{"formula": "cubic NaAu3HfTe4", "sg": "P-43m, cubic", "case": "biaxial ε_∥ = +3.6%, (001) plane", "xc": "hybrid DFT (HSE06)", "calculated smallest direct gap [eV]": 1.540, "hole mass (harmonic mean over directions) [m_e]": 0.371, "energy relative to the unstrained cell [meV/atom]": 12.35, "mean in-plane stress, positive in tension [GPa]": 1.676}
{"formula": "monoclinic Sc2Ga4AlInO12", "sg": "C2, monoclinic", "xc": "optB86b-vdW", "calculated smallest direct gap [eV]": 2.875}
{"formula": "BeCd3Te4", "sg": "P-4m2", "xc": "hybrid DFT (HSE06)", "calculated smallest direct gap [eV]": 1.858}
{"formula": "trigonal Mg2SiO4", "sg": "P-3m1, trigonal", "xc": "DFT (r2SCAN)", "calculated smallest direct gap [eV]": 5.642, "lab value": "Mg2SiO4 (forsterite, Pnma): band gap = 8.7 eV (300 K, normal-incidence specular reflectance)"}